DFT results

DFT (r2SCAN) predicts that LaMnSiO [P4/nmm] has a total magnetic moment per atom of 0.00 μB per atom.

r2SCAN+U+rVV10 predicts that the rubidium manganese iron chloride RbMnFeCl₆ [Pmmm, orthorhombic] has a maximum local magnetic moment of 4.36 μB, a magnetization of 0.00 T and a magnetic energy difference ΔE = E_other − EFM (lowest-energy other order) of -176 meV per magnetic atom.

hybrid DFT (HSE06) gives W₃Te₂Br₂ [R3, rhombohedral] a calculated min. direct gap of 2.06 eV.

DFT-LDA gives the calcium aluminum germanide Ca₃Al₂Ge₃ [Cmcm, orthorhombic] a calculated energy gap of 0.00 eV.

hybrid DFT (HSE06) predicts that the zinc technetium oxide Zn₂TcO₄ [Imm2, orthorhombic] has an electronic band gap at the HSE06 level of 2.83 eV.

DFT (PBE) gives the beryllium aluminum boride BeAl₃B₅ [P6̄2m, hexagonal] a modulus of rigidity of 93 GPa and an E of 235 GPa.

r2SCAN+rVV10 gives spinel HgIn₂S₄ an E_form of -0.65 eV per atom.

hybrid DFT (HSE06) gives the sodium lutetium cadmium oxide Na₁₅Lu₁₅Cd₂O₃₂ [C2, monoclinic] an E_form of -2.75 eV per atom.

DFT (r2SCAN) gives the scandium titanium vanadium boride ScTiV₂B₆ [Amm2, orthorhombic] a crystal density of 4.74 g/cc, a decomposition energy ΔEd (compound minus competing phases) of 62 meV per atom, an E_coh of 6.43 eV per atom and a DOS(EF) of 0.30 per eV per atom.

PET-MAD, by classical dynamics at 300 K predicts that LiBO2 [I-42d] (temperature: 1600) has a linear CTE at 300 K (MD, universal potential) of 13.7 ppm/°C.

r2SCAN+rVV10 gives the calcium nitride Ca₃N [P6₃/mcm, hexagonal] a total magnetic moment per atom of 0.00 μB per atom.

DFT (PBE) predicts that the manganese iron silicide MnFe₄Si₃ [Im3̄m, cubic] has a crystal density of 7.06 g/cc, a decomposition energy ΔEd (compound minus competing phases) of -19 meV per atom, an E_coh of 5.10 eV per atom and a DOS(EF) of 0.34 per eV per atom.